Simulation summary

At the r2SCAN meta-GGA level, Cs2TlGaTe4 in C2 shows a ΔE_f of -0.77 eV atom⁻¹.